{"formula": "BaTlAs", "sg": "P3m1", "case": "Zn substituting for Tl, 1 in 9", "xc": "DFT (r2SCAN)", "a-axis length [Å]": 4.613, "unit cell dimension c [Å]": 5.381, "mean dopant–neighbour distance over the 3 closest atoms [Å]": 2.627, "volumetric strain based on volume per atom [%]": -2.116}